{"formula": "beta-silicon nitride", "case": "Ta interstitial defect (Ta_i), net spin 2 μB at charge +1 and 1 μB at charge 0", "xc": "DFT (r2SCAN)", "remark": "from an extrapolated curve; such barriers missed their lab check, and real ones can be far lower", "classical capture barrier from the configuration-coordinate curves (hole capture at charge 0) [eV]": 2.04}
{"formula": "tetragonal iridium oxide", "sg": "P42/mnm, no. 136", "case": "Ti interstitial defect (Ti_i)", "xc": "DFT (r2SCAN)", "Bader charge of Ti [e]": 1.95, "magnetic moment of Ti [μB]": 0, "relaxation volume [Å³]": 12.2, "shortest Ti-O distance [Å]": 1.94, "shortest Ti-Ir distance [Å]": 2.45}
{"formula": "α-In2Se3-type monolayer of Al2S2Se (S-Al-S-Al-Se from the bottom)", "case": "the polar form is the one with its fourfold metal below, in a form with sixfold metals and the middle anion off-centre, on its own relaxed lattice", "xc": "DFT (r2SCAN)", "remark": "not checked against measurements", "energy relative to the polar form [meV per 5-atom cell]": 191.19}
{"formula": "ZrC", "sg": "Fm-3m", "case": "Sn migration by the vacancy mechanism, on Zr's site, paired with a vacancy of Zr", "xc": "DFT (r2SCAN)", "Bader charge of Sn (in the lowest state) [e]": 0.71, "magnetic moment of Sn (in the lowest state) [μB]": 0, "relaxation volume (in the lowest state) [Å³]": -2.4, "shortest Sn-C distance (in the lowest state) [Å]": 2.35}
{"formula": "reaction Ru(dmbd)(CO)3* + O* → Ru(CH3C(CH2)C(CH2)CH2)(CO)3* + OH* on Ru(10-15) precovered with 5.9 O per nm²", "case": "1.69 nm² cell, dmbd: 2,3-dimethylbutadiene", "xc": "r2SCAN+rVV10//rev-vdW-DF2", "remark": "the same calculation in rev-vdW-DF2 missed its lab check on clean surfaces' barriers; the search may have missed a lower arrangement of the layer; the clean surface was searched harder than the layer; it binds differently on the clean surface; the clean surface's cell may differ in width", "energy of the transition state less that on the clean surface, both relative to the gas [eV]": 2.49}
{"formula": "rutile tin dioxide", "case": "Au on the Sn site (AuSn), charge 0, spin 1/2, about C2h symmetry, nucleus: Sn with 6 O at 2.02 to 2.07 Å, 3.75 Å from the atom with the most spin, mean of 2 alike", "xc": "DD-PBE0 on HSE06 geometries", "net spin on the atom (in its Voronoi cell) [electrons]": 0.002}
{"formula": "c-boron nitride", "case": "B-vacancy-assisted migration of B-site Fe, path: the lowest for long-range travel, charge -3", "xc": "DFT (PBEsol)", "remark": "not checked against measurements", "migration barrier [eV]": 4.46, "migration volume (positive if pressure raises the barrier) [Å³]": 1.6, "slope of the migration barrier with tensile biaxial strain in the (001) plane (minimum over orientations) [meV/%]": -181, "slope of the migration barrier with tensile biaxial strain in the (001) plane (maximum over orientations) [meV/%]": 144, "slope of the migration barrier with tensile strain under uniaxial stress along [110] (minimum over orientations) [meV/%]": -186, "slope of the migration barrier with tensile strain under uniaxial stress along [110] (maximum over orientations) [meV/%]": 94}
{"formula": "zincite (zinc oxide)", "case": "Pd on the Zn site (PdZn), charge +1, 3 unpaired electrons, no free-carrier scattering, 1e20 defects/cm³, averaged over directions", "xc": "r2SCAN + T-matrix and Boltzmann transport", "remark": "this method missed its lab check on dopants that give free carriers; the defect's scattering is probably a little low; leaves out scattering by the defect's spin or reorientation", "reduction of the lattice thermal conductivity at 300 K [%]": 33, "added thermal resistivity at 300 K [m K/kW]": 10}
{"formula": "SiH3N(CH3)2 adsorbed on the Si-terminated Mo3Si(110) surface pre-covered by 8.9 Cl nm⁻²", "case": "1.35 nm² cell", "xc": "rev-vdW-DF2", "net Bader charge on the adsorbate [e]": 0.15, "work function change on adsorption [eV]": -0.45, "highest harmonic wavenumber of the adsorbate [cm-1]": 3008}
{"formula": "bare AlN (10-10) substrate", "case": "N atom (bonded to N, and to N of the surface) of intact adsorbed N2O, coverage 1.08 per nm²", "xc": "PBEsol ΔSCF on r2SCAN+rVV10 geometries", "remark": "its lab check passed, but had no case like this", "core-level N 1s binding energy (from the vacuum level of the adsorbate-free surface, calibrated to one measured line) [eV]": 404.98, "core-level N 1s binding-energy shift (relative to the substrate's own line) [eV]": 3.62}
{"formula": "the aqueous cleavage of the Si-Si bond of SiH2(NH2)-SiH3 (a cluster model of silicon-rich nitride) by HF2⁻", "case": "3 further explicit waters, etchant at 1 mol/L, associative path", "xc": "DLPNO-CCSD(T)/CBS//B3LYP-D4 plus ωB97M-V/SMD solvation", "remark": "this method missed its lab check", "Gibbs energy of the reactant complex relative to the separated reactants (25 °C) [kJ/mol]": 35.6, "Gibbs energy of the first transition state relative to the separated reactants (Si-F forms, 25 °C) [kJ/mol]": 46.8, "Gibbs energy of the first intermediate relative to the separated reactants (adduct, 25 °C) [kJ/mol]": -18.4, "Gibbs energy of the second transition state relative to the separated reactants (Si-F forms, 25 °C) [kJ/mol]": 12.9, "Gibbs energy of the second intermediate relative to the separated reactants (adduct, 25 °C) [kJ/mol]": -13.4, "Gibbs energy of the third transition state relative to the separated reactants (Si-Si breaks, 25 °C) [kJ/mol]": 16.6}
{"formula": "InP (F-43m) with F on 3.12% of the P sites (6.1×10²⁰ cm⁻³)", "case": "periodic array of neutral dopants, at the undoped r2SCAN+rVV10 lattice, site symmetry mm2, no spin-orbit coupling", "xc": "DFT (r2SCAN)", "remark": "not checked against measurements; another form is close in energy, and other methods may prefer it", "shift on doping of the lowest level into which the valence band edge splits [eV]": -0.099, "spectral weight of the lowest level into which the valence band edge splits [%]": 58, "shift on doping of the second-lowest level into which the valence band edge splits [eV]": 0.000, "spectral weight of the second-lowest level into which the valence band edge splits [%]": 30}